Simulation summary

bilayer 3R-MoS2 with stacking sequence AbA-BcB from bottom to top, compressive normal stress of 2 GPa across the layers, letters run bottom to top, capital letters denote anions | r²SCAN+rVV10 (remark: not checked against measurements) | interlayer charge transfer (electrons moved from the lower to the upper layer) 2.81 ×10¹² cm⁻²
bilayer 3R-WS2 with stacking sequence AbA-BcB from bottom to top, compressive normal stress of 2 GPa across the layers, letters run bottom to top, capital letters denote anions | r²SCAN+rVV10 (remark: not checked against measurements) | interlayer charge transfer (electrons moved from the lower to the upper layer) 2.77 ×10¹² cm⁻²
bilayer 3R-WSe2 with stacking sequence AbA-BcB from bottom to top, compressive normal stress of 1 GPa across the layers, letters run bottom to top, capital letters denote anions | r²SCAN+rVV10 (remark: not checked against measurements) | interlayer charge transfer (electrons moved from the lower to the upper layer) 1.92 ×10¹² cm⁻²
bilayer H-MoTe2 at 0° twist with the stacking sequence AbA BcB, compressive normal stress of 2 GPa across the layers, letters run bottom to top, capital letters denote anions | r²SCAN+rVV10 (remark: not checked against measurements) | interlayer charge transfer (electrons moved from the lower to the upper layer) 2.64 ×10¹² cm⁻²